First-principles data

Within optB88-vdW//rev-vdW-DF2, the reaction Zr(CH2)(CH3)* → Zr(CH3)* + CH2* on Si-terminated ZrSi2(021) (axes c < a < b) (remark: this method puts whole depositions too far uphill) is found to have an energy change of the surface reaction, each species adsorbed on its own of 0.26 eV.